{"formula": "Ge3Si", "sg": "No. 164", "case": "uniaxial strain ε = +0.8% along [0001]", "xc": "RPBE", "remark": "doubtful: the gap is so narrow that the bands may be crossed or inverted", "calculated band gap [eV]": 0.02}
{"formula": "AgAs2", "sg": "No. 205", "xc": "DFT-PBE", "volume [Å³/atom]": 21.2}
{"formula": "Mn2BiSbO6", "sg": "No. 146", "case": "+2.25% equibiaxial strain in (0001)", "xc": "DFT-PBEsol", "lattice constant a [Å]": 5.644, "lattice constant c [Å]": 13.48, "density [g/cm³]": 7.191, "mean distance to the nearest neighbour [Å]": 2.034, "shortest distance from O to its first shell of neighbours [Å]": 1.958, "longest distance from O to its first shell of neighbours [Å]": 2.129}
{"formula": "Au5Ag2", "sg": "R-3m", "case": "-1.5% biaxial strain in the (0001) plane", "xc": "DFT-PBEsol", "density of states within about 0.2 eV of the Fermi level [states/eV per atom]": 0.281}
{"formula": "GeBi2Te4", "case": "sheet", "xc": "PBE0@PBE", "calculated smallest direct gap [eV]": 1.506}
{"formula": "hcp scandium", "xc": "SCAN", "density of states within about 0.2 eV of the Fermi level [states/eV per atom]": 1.840, "mean Fermi velocity [10⁵ m/s]": 2.463}
{"formula": "Pb3ZrTi2O9", "sg": "Cmmm", "xc": "DFT-PBEsol", "mean electron mass [m_e]": 0.68}
{"formula": "ZnHg4SeTe4", "sg": "No. 82", "xc": "DFT-r2SCAN", "volume [Å³/atom]": 32.8}
{"formula": "CoPd3Si4", "sg": "Pm", "xc": "DFT-PBE", "volume [Å³/atom]": 14.2}
{"formula": "GaAlAsSb", "sg": "R3m", "xc": "DFT-PBEsol", "lattice constant a [Å]": 4.171, "lattice constant c [Å]": 20.48, "density [g/cm³]": 4.736, "mean distance to the nearest neighbour [Å]": 2.508, "shortest distance from Sb to its first shell of neighbours [Å]": 2.593, "longest distance from Sb to its first shell of neighbours [Å]": 2.669}
{"formula": "GeSi3", "sg": "P21/m", "xc": "Tersoff (force field)", "lowest optical phonon at the zone centre (negative if imaginary) [cm⁻¹]": 127.8}
{"formula": "MnPbAs2", "sg": "No. 160", "case": "pressure: 4 GPa", "xc": "DFT-PBEsol", "volume [Å³/atom]": 24.2}
{"formula": "Al2InP2As", "sg": "No. 156", "xc": "revPBE+D3(BJ)", "mean electron mass [m_e]": 0.34}
{"formula": "Ba3ZrTi2O9", "sg": "P4/mmm", "xc": "LAK", "calculated band gap [eV]": 2.39}
{"formula": "W4Se7Te", "sg": "No. 6", "case": "+1.6% equibiaxial strain in (001), other strain components zero", "xc": "PBE+D3(BJ)", "energy relative to the unstrained cell [meV/atom]": 6.959, "mean in-plane stress, positive in tension [GPa]": 3.377}
{"formula": "NbZrSi2", "sg": "No. 26", "xc": "PBE+rVV10L", "density of states within about 0.2 eV of the Fermi level [states/eV per atom]": 0.462}
{"formula": "MoWS4", "sg": "No. 187", "case": "+1.5% equibiaxial strain in (0001)", "xc": "PET-OMAD-S+D3(BJ) (machine-learned potential)", "volume [Å³/atom]": 16.8}
{"formula": "InNaClBr", "sg": "No. 99", "xc": "DFT-PBEsol", "energy of formation [eV/atom]": -1.16}
{"formula": "WTe2", "case": "sheet, +0.8% uniaxial strain in its plane, at right angles to a shortest lattice vector", "xc": "HSE06@PBE", "remark": "doubtful: the step to a band edge, which was taken from another method's bands, may not hold here", "calculated smallest direct gap [eV]": 1.746}
{"formula": "Ni3Pt3Fe2", "sg": "No. 12", "case": "+2% equibiaxial strain in (001)", "xc": "MACE-MPA-0 (machine-learned potential)", "volume [Å³/atom]": 13.6}
{"formula": "CdMgGe", "sg": "No. 119", "xc": "PW91", "density of states within about 0.2 eV of the Fermi level [states/eV per atom]": 0.465, "mean Fermi velocity [10⁵ m/s]": 8.460}
{"formula": "Sn2MoS6", "sg": "No. 148", "case": "uniaxial strain ε = -1.5% along [0001]", "xc": "rev-vdW-DF2", "energy relative to the unstrained cell [meV/atom]": 0.378, "uniaxial stress, positive in tension [GPa]": -0.407}
{"formula": "AgBaTeF", "sg": "No. 129", "xc": "DFT (LDA)", "volume [Å³/atom]": 22.9}
{"formula": "Ga4Mn", "sg": "No. 229", "case": "uniaxial strain ε = -1.5% along [111]", "xc": "SevenNet-0 (machine-learned potential)", "volume [Å³/atom]": 17.5}